With HSE06 ΔSCF on r²SCAN+rVV10 geometries, we obtain for a surface Si atom (bonded to 3 N, and to C of the adsorbate; 0.2 Å below the adsorbate-free surface's top heavy atom; one of 2 alike) beside reacted MgCp2 (split into C5H5Mg (on N and Si) and C5H5 (on Si)) on clean β-Si3N4(0001) surface (0.67 nm⁻² coverage) (remark: its lab check passed, but had no case like this; the surface is metastable, as it has a lower form; other products may be lower) a core-level Si 2p3/2 binding energy (from the vacuum level of the adsorbate-free surface, calibrated to one measured line) of 106.73 eV and a core-level Si 2p3/2 binding-energy shift (relative to the substrate's own line) of -0.09 eV.
With transition-state theory on RPBE//r²SCAN+rVV10, we obtain for the reaction O-W(NtBu)2(NMe2)* + H2O2 → O-W(NtBu)2(OOH)* + HNMe2 (co-reactant's ligand exchange; following O-H* + W(NtBu)2(NMe2)2 → O-W(NtBu)2(NMe2)* + HNMe2; the grafted W is bonded to one O of the surface) on α-cristobalite SiO2(101) with 4.9 single silanols per nm² (1.63 nm² cell) (remark: r2SCAN+rVV10 missed its lab check on barriers) a log10 of the rate of crossing the barrier in s⁻¹ (from the gas at 1 Torr, per free site, 100 °C) of -9.5, a log10 of the rate of crossing the barrier in s⁻¹ (from the gas at 1 Torr, per free site, 200 °C) of -7.5, a log10 of the rate of crossing the barrier in s⁻¹ (from the gas at 1 Torr, per free site, 300 °C) of -6.2, a log10 of the rate of crossing the barrier in s⁻¹ (from the gas at 1 Torr, per free site, 400 °C) of -5.3, a log10 of the rate constant of crossing the barrier in s⁻¹ (from the adsorbed state, 100 °C) of 0.5 and a log10 of the rate constant of crossing the barrier in s⁻¹ (from the adsorbed state, 200 °C) of 2.8.
With rev-vdW-DF2, we obtain for the H-abstraction step of adsorbed Mo((CH3)3CN)2(N(CH3)2)2 on Mo(321) at an O areal density of 7.8 nm⁻², yielding Mo((CH3)3CN)2(CH3NCH2)(N(CH3)2)* and H* (lateral cell area: 1.67 nm²) (remark: the layer rearranges into a higher form than its reference, and a lower one may exist) a C-H distance in the transition state (breaking bond) of 1.56 Å, a magnitude of the transition state's imaginary frequency (rigid slab) of 1002 cm-1, a net Bader charge on the adsorbate in the transition state of -1.36 e and a zero-point correction to the forward barrier of -0.19 eV.
Calculations on a 5-atom Fe cluster on bare RuAl(110) (unreacted with the surface) with RPBE (remark: the same calculation in r2SCAN+rVV10 missed its lab check; its magnetic state differs between methods) yield an energy of the heaped or upright form less the flat-lying form of 0.72 eV.
Calculations on substitutional Al on the Ga site adjacent to the Be interstitial (Al_Ga–Be_i) in wurtzite GaN (P63mc, No. 186) (charge +2, atom: N with 1 Be at 1.67 Å, 1 Al at 1.95 Å and 3 Ga at 2.05 to 2.12 Å, 1.7 Å from the defect) with HSE06 ΔSCF on r²SCAN geometries (remark: such values missed their lab check) yield a core-level N 1s binding-energy shift (relative to the perfect crystal) of 1.40 eV.
With r2SCAN, we obtain for an O atom (bonded to 2 In and 1 Ga; 3.35 Å from the defect) at an O vacancy holding one H (charge +1; as H on metal; the missing O was bonded to 3 In; nearest metals In at 2.1 Å, In at 2.2 Å, In at 2.2 Å, In at 3.0 Å and In at 3.5 Å) in In-Ga-Zn oxide (amorphous, 4:1:1 metal atomic ratio) (remark: not checked against measurements; a learned potential made the glass; without the cell's charged background, about 0.2 eV higher per unit of positive charge; with the core hole its sign may differ) an initial-state O 1s binding-energy shift (relative to its element's mean in the defect-free film) of -0.02 eV and an initial-state O 1s binding-energy shift (relative to the same atom without the defect) of 0.08 eV.
With rev-vdW-DF2//r²SCAN+rVV10, we obtain for the etch step (*C)3CH + HF(g) → (*C)2CHF + *CH (HF breaking the C-C back bond) on diamond(111):H at one monolayer, one H bonded to each outermost C atom (0.88 nm² slab model) (remark: r2SCAN+rVV10 missed its lab check on barriers) an activation barrier (from the adsorbed state) of 5.37 eV, a transition-state energy (relative to the separated reactants) of 5.27 eV and a reverse barrier of 0.26 eV.
Calculations on the reaction Al(iPr-amd)Cl2* → AlCl2* + iPr-amd* on Al-terminated NiAl(100) (iPr-amd: N,N'-diisopropylacetamidinate) with RPBE//rev-vdW-DF2 (remark: this method puts whole depositions too far uphill) yield a reaction energy (each species adsorbed separately) of -0.90 eV.
With HISS, we obtain for H interstitial in 3:1:2 (In:Al:Zn) amorphous In-Al-Zn oxide (mean of the values at the individual sites) (remark: a learned potential made the glass; leaves out levels buried in the valence band, so may be too shallow) a filled Kohn-Sham level of H relative to the conduction band minimum (charge -1) of -2.71 eV.
Calculations on substitutional Al on the Y site adjacent to an O self-interstitial (Al_Y–O_i) in C-type Y2O3 (charge +1, spin 1/2, on the Y site with 6 O at a mean 2.28 Å, about C1 symmetry, nucleus: Y with 7 O at 2.23 to 2.51 Å, 2.25 Å from the atom with the most spin) with HSE06 (remark: this charge is never the stable one; the isotropic part lacks core polarization) yield a principal ⁸⁹Y hyperfine value (smallest in size) of 5.65 MHz, a principal ⁸⁹Y hyperfine value (middle in size) of 5.83 MHz and a principal ⁸⁹Y hyperfine value (largest in size) of 6.53 MHz.
Calculations on As substituting for Si at the metastable form of the coincidence interface of Si-terminated NiSi2(111) with O-terminated α-quartz SiO2(0001) (1 solute per 0.88 nm², 7:4 surface unit cell match, twist angle 19.1°, SiO2 strain 2.4% and 2.4%) with r2SCAN (remark: this method missed its lab check; an idealized interface, with no sites tried inside the SiO2; the partner has distorted; the clean interface may be only metastable; the fracture surfaces are metastable; the conductor would break within itself first; the bare oxygen-rich face may have a lower form) yield a Rice-Wang change in the work of separation per solute atom (negative if embrittling) (solute on the NiSi2 fracture surface) of -0.60 eV and a change in the work of separation per area (solute on the NiSi2 fracture surface) of -0.11 J/m².
Calculations on TiHI3 + AlH3 → TiH2I2 + AlH2I (gas-phase ligand exchange) with CCSD(T)//ωB97X-D3(BJ) (remark: not checked against measurements) yield a reaction enthalpy at 298 K of 51.4 kJ/mol.